When Sc4Co4Ge7 (space group I4/mmm, no. 139) is calculated with DFT (r2SCAN), the N(EF) is 0.51 per eV per atom.
When Zr2IrZn (space group Amm2, no. 38) is calculated with DFT (r2SCAN), the N(EF) is 0.60 per eV per atom.